Simulation summary

Task: estimate the r2SCAN result for the recoil ejection of WH from the surface of clean W(110) + 14.2 H/nm² (outward kick normal to the surface on all of WH including shared ligands, 10 W-W, 2 W-H, 2 H-W bonds to the surface, W 1.10 Å below the highest atom, A = 0.85 nm², T = 0 K).
Answer: mean length of its W-W bonds to the surface (before the kick) 2.89 Å, mean length of its W-H bonds to the surface (before the kick) 2.04 Å, mean length of its H-W bonds to the surface (before the kick) 2.04 Å, W-H bond length within the group (before the kick) 1.90 Å, total Bader charge of the group (before the kick) -0.06 e and Bader charge of the kicked W (before the kick) 0.35 e